LiFeCl4 (Fdd2), element: Fe by r2SCAN+U+V → average U value from linear response theory with r²SCAN 4.14 eV, average intersite interaction V with the ligands from r2SCAN linear-response theory 0.04 eV
MnNi2As (manganese nickel arsenide) (#225) by r²SCAN → ΔH_f -0.18 eV per atom
Sr(OH)2·H2O (#26) by r2SCAN+rVV10 → atomic volume 9.2 Å^3/atom
Rb2NiP2 (rubidium nickel phosphide) (#63) by r²SCAN → D_calc 3.60 g/cc, formation energy ΔE_cp relative to the most competing phases -53 meV/atom, E_coh 3.15 eV per atom
RbCoGe2O6 (C2/c) by r2SCAN+rVV10 → D_calc 5.00 g/cc, formation energy ΔE_cp relative to the most competing phases 142 meV/atom, E_coh 4.79 eV per atom
LaPd3O (lanthanum palladium oxide) (#129) by r²SCAN → ΔH_f -1.34 eV per atom
Co6Ga5Ge2 (cobalt gallium germanide) (#166) by r²SCAN → D_calc 8.80 g/cc, E_coh 3.98 eV per atom, electronic DOS g(E_F) 0.37 per eV per atom
MgPd4Be3 (P4/mmm) by r²SCAN → net magnetic moment μ 0.00 μB per atom
BC2N (#160) by r²SCAN → D_calc 3.48 g/cc, formation energy ΔE_cp relative to the most competing phases 281 meV/atom, E_coh 6.96 eV per atom
CsAgCl2 (cesium silver chloride) (#64) by HSE06 → calculated minimum direct energy gap 3.86 eV
NdCrS3 (neodymium chromium sulfide) (#62) by r²SCAN → atomic volume 19.2 Å^3/atom
K2GeBr6 (#225) by rev-vdW-DF2 → net magnetic moment μ 0.00 μB per atom
MnVF5 (manganese vanadium fluoride) (#15) by PBE → atomic volume 13.6 Å^3/atom
intermetallic Lu5Ir3 (#193) by PBE → incompressibility 96 GPa
intermetallic Pd2InBi2 (#123) by r²SCAN → ΔH_f -0.32 eV per atom
LiSbSeS (#9) by HSE06 → ΔH_f -0.69 eV per atom
Ca2Fe3O8 (calcium iron oxide) (#2) by r²SCAN → ΔH_f -2.07 eV per atom
LiAuO2 (lithium gold oxide) (#98) by PBE → net magnetic moment μ 0.00 μB per atom
Li2SrTe2 (I4/mmm) by PBE → ΔH_f -1.24 eV per atom
LiBOF2 (Pna21) by PBE → ΔH_f -2.76 eV per atom
ordered Mg0.8Zn0.2Zr (#99) by r²SCAN → max. atomic moment 0.07 μB, magnetisation μ_0M 0.01 T, absolute spin polarisation at the Fermi level 0.0 %, lowest energy among non-FM spin configurations, referenced to FM 1 meV per magnetic atom
intermetallic Sc3Rh2Sn3 (#193), ISPIN = 1 by r²SCAN → ΔH_f -0.61 eV per atom
CaSnO3 (I4/mcm) by HSE06 → calculated minimum direct energy gap 4.10 eV, D_calc 5.50 g/cc, formation energy ΔE_cp relative to the most competing phases 65 meV/atom; vs experiment: CaSnO3 (perovskite type, Pnma): density 5.572 g/cm³ (X-ray cell volume)
TlSbTe2 (#2) by r2SCAN+rVV10 → net magnetic moment μ 0.00 μB per atom